First-principles data

BiIn3Te2 (bismuth indium telluride) in I4/mmm was studied in r2SCAN+rVV10, where its theoretical band gap equals 0.00 eV. Within HSE, a random substitutional alloy of SrHf0.125Sn0.875O3 in I4/mcm (remark: The cell didn't keep the structure that is given, since the atoms of one kind of site moved 0.32 Å together, so its values are those of a distorted form) is found to have a theoretical band gap of 3.89 eV.